Crystal & Symmetry & Theory & Result \\
\hline
AgZrPd2 & P63/mmc & HSE06 hybrid DFT & volume 17.9 Å³ per atom \\
NbRh₇ & Fm3̄m & MACE-MPA-0 (machine-learned potential) & longitudinal speed of sound in a polycrystal 6.308 km/s; transverse speed of sound in a polycrystal 3.453 km/s; elastic Debye temperature 469.1 K \\